Simulation summary

wurtzite zinc sulphide by DFT-r2SCAN → formation energy -0.98 eV per atom [experiment: ZnS (sphalerite, F-43m): formation enthalpy = -202.9 kJ/mol (298 K)]
Na7S2Cl3 in P3m1 by r2SCAN+rVV10 → formation energy -1.64 eV per atom
Ba2ZnAs2 in Ibam by r2SCAN+rVV10 → formation energy -1.17 eV per atom
Li4(I2)(TeO3)2 in P21/c by r2SCAN+rVV10 → formation energy -1.52 eV per atom
Li2In4S5 in P-3m1 by r2SCAN+rVV10 → formation energy -0.87 eV per atom
Cs2AgGaF6 in Fm-3m by r2SCAN+rVV10 → formation energy -2.75 eV per atom
K8Li5Be7AlF30 in Pmm2 by r2SCAN+rVV10 → formation energy -3.38 eV per atom
Zr2TiMoGe2 in Immm by DFT-r2SCAN → formation energy -0.79 eV per atom
Li3Ge in Fm-3m by DFT-PBEsol → formation energy -0.34 eV per atom
GeBr3Cl in P63mc by rev-vdW-DF2 → formation energy -0.67 eV per atom
CaSiH in P-3m1 by r2SCAN+rVV10 → formation energy -0.42 eV per atom
Y3InSb4O16 in P2 by DFT-r2SCAN → formation energy -2.38 eV per atom